DFT results

r2SCAN molecular dynamics predicts that the recoil ejection of Cl from the surface of α-quartz SiO2(0001) with 9.7 geminal silanols per nm², then modified (added HCl: 4.2 per nm²) (kick along the outward normal to the Cl atom, which has no covalent bonds to the surface and lies 1.03 Å below the highest atom, 1.44 nm² cell at 0 K, one trajectory after a recoil of 2.07 eV) (remark: may be off, as the trajectory didn't conserve energy well) has a rise in potential energy 155.8 fs into the simulation of 1.13 eV, a rise in potential energy 193.09 fs into the simulation of 1.15 eV, a rise in potential energy 243.39 fs into the simulation of 1.27 eV, a rise in potential energy 294.81 fs into the simulation of 1.30 eV, a rise in potential energy 342.34 fs into the simulation of 1.34 eV and a rise in potential energy 394.16 fs into the simulation of 1.42 eV. r2SCAN molecular dynamics gives the recoil ejection of Hf from the surface of hydroxylated monoclinic HfO2(001), with 7.6 bridging OH per nm², then modified (OH replaced by F: 5.7 per nm²) (kick along the outward normal to the Hf atom, which has 4 Hf-O and 2 Hf-F bonds to the surface and lies 1.16 Å below the highest atom, 1.06 nm² cell at 0 K, one trajectory after a recoil of 21.52 eV) (remark: may be off, as the trajectory didn't conserve energy well) a rise in potential energy 281.5 fs into the simulation of 13.41 eV, a rise in potential energy 310 fs into the simulation of 13.56 eV and a rise in potential energy 334 fs into the simulation of 13.99 eV.